DFT results

## Hf4SiC2 [Cmcm]
DFT (r2SCAN) results
G: 116 GPa
elastic modulus: 288 GPa